Simulation summary

Within r2SCAN meta-GGA, Ge_Ga substitutional defect at a 30° Shockley partial with Ga core in GaAs in F-43m (Burgers vector 1/6⟨112⟩, line along ⟨110⟩, glide plane (111), core structure: glide set, with its core atoms paired along the line, one defect per 16.0 Å of line) (remark: this method missed its lab check in Si; includes the potential of a charged line, which depends on the cell) is found to have a binding energy to the dislocation (positive if they attract, charge +1) of 0.76 eV.
Within r2SCAN meta-GGA, O interstitial at the Si-core 90° Shockley partial dislocation in SiC in F-43m (Burgers vector 1/6⟨112⟩, line along ⟨110⟩, glide plane (111), core structure: glide set, with the double-period reconstruction, one defect per 12.3 Å of line) (remark: this method missed its lab check in Si) is found to have a binding energy to the dislocation (positive if they attract, Fermi level 0.52 eV above the valence band) of 3.83 eV and a binding energy to the dislocation (positive if they attract, Fermi level 1.72 eV above the valence band) of 3.60 eV.
Within r2SCAN meta-GGA, Be interstitial at the interstitial-type Frank partial dislocation in Si in Fd-3m (Burgers vector 1/3⟨111⟩, line along ⟨110⟩, fault plane (111), core structure: 5/7 ring, with every atom fourfold, one defect per 15.4 Å of line) (remark: this method missed its lab check) is found to have a binding energy to the dislocation (positive if they attract, Fermi level at mid-gap, charge 0 at the core and +1 in the bulk) of 1.20 eV, a binding energy to the dislocation (positive if they attract, charge +2) of 0.88 eV, a binding energy to the dislocation (positive if they attract, charge +1) of 0.85 eV and a binding energy to the dislocation (positive if they attract, charge 0) of 1.37 eV.